TiN(111), with a full layer of O in the places of the next N, and H on one O in three, etch step *Ti + *OH + HBr(g) → *Ti-Br + H2O(g) (HBr turning OH into H2O), A = 0.93 nm² per surface cell
functional: r2SCAN+rVV10
length of the new Ti-Br bond in the product: 2.65 Å